[r²SCAN] NbNiTe₅ [Cmcm], structure optimized with r2SCAN, axes chosen so that c > b > a (remark: without dispersion, so weakly bound layers or chains may lie too far apart): ρλ along the a axis at constant λ = 21.2 ×10⁻¹⁶ Ω m², ρλ along the b axis at constant λ = 218 ×10⁻¹⁶ Ω m², ρ₀λ product along c (constant mean free path approximation) = 34.2 ×10⁻¹⁶ Ω m², resistivity scaling figure of merit ρλ (constant-λ approximation, from orientation-averaged σ) = 37.1 ×10⁻¹⁶ Ω m²
[r2SCAN+rVV10//rev-vdW-DF2] the reaction SiIN(CH3)2* → N(CH3)2* + SiI* on Si/Ti-terminated C54-TiSi2(131) (axes a < b < c) (remark: the same calculation in rev-vdW-DF2 missed its lab check; a bond is so stretched that an adsorbate may be little more than its pieces; the barrier may be far too high, as the path may not begin at the reactant's lowest pose): energy barrier for the surface reaction from the adsorbed initial state = 2.10 eV